LaYPtZn (Amm2) by r2SCAN → electronic density of states at the Fermi level N(E$_F$) 0.88 per eV per atom